Formula	Space group	Method	Remark	B/G ratio	Longitudinal acoustic velocity [km s⁻¹]	Shear-wave speed cs [km s⁻¹]	Debye velocity [km s⁻¹]	TD [K]	κph,min [W m-1 K-1]
O10Sr4Ta3	I4/mmm	DFT-r2SCAN	metallic, and in good metals electrons carry most of the heat	2.24	6.04	3.20	3.57	445	1.2
olivine-type AsLiNiO4	-	r²SCAN+U	-	1.67	6.29	3.63	4.03	547	1.6
BCaH3NiO10P2	C2/c	r²SCAN+U	-	1.59	6.86	4.01	4.45	620	1.8
WNi6Ag	P4/mmm	DFT-r2SCAN	metallic, and in good metals electrons carry most of the heat	2.29	5.49	2.89	3.23	422	1.2
B2O5Te	C2/c	r²SCAN+rVV10	-	2.19	3.28	1.75	1.95	247	0.68
AlMn2Zn	P4/mmm	DFT-r2SCAN	metallic, and in good metals electrons carry most of the heat	1.36	5.33	3.25	3.59	442	1.1
Rh2O3	Pbca	DFT-r2SCAN	-	2.20	7.13	3.80	4.24	579	1.7
BeSnAsP	I212121	DFT-r2SCAN	-	1.45	5.52	3.31	3.66	395	0.89
Al5Fe5Y2	Pmmm	DFT-r2SCAN	metallic, and in good metals electrons carry most of the heat	1.50	6.17	3.67	4.06	478	1.2
perovskite lutetium chromite	-	r²SCAN+U	-	1.97	6.46	3.55	3.96	536	1.6
IrMnO6Sr2	I4/m	r²SCAN+U	-	2.28	5.80	3.05	3.41	442	1.3
NaCl-type GeTh	-	DFT-r2SCAN	metallic, and in good metals electrons carry most of the heat	1.88	4.16	2.32	2.58	252	0.53